Computed values

Task: estimate the HSE06 hybrid DFT result for V_O near the m-HfO<sub>2</sub>(001)/a-SiO<sub>2</sub> interface (6.0 Å into the amorphous SiO2 from interface 1, total charge 0, reaction: Si-Si + a free H atom → Si• + H-Si, or a bridge of H) (remark: one path at one site in one model; not checked against measurements).
Answer: energy of the initial state relative to the neutral site alone and a free H atom 0.05 eV, energy of the transition state relative to the neutral site alone and a free H atom 0.14 eV and energy of the final state relative to the neutral site alone and a free H atom -0.55 eV